{"formula": "BeAl₂SiN₄", "sg": "Pmn2₁", "xc": "G₀W₀@r2SCAN", "calculated G0W0+SOC direct band gap [eV]": 7.26, "calculated difference between the direct and fundamental band gaps (G0W0+SOC) [eV]": 0.02}
{"formula": "MgZn2In4Al3SnSbN12", "sg": "P1", "xc": "G₀W₀@r2SCAN (with r2SCAN's spin-orbit coupling added)", "calculated G0W0+SOC direct band gap [eV]": 1.95}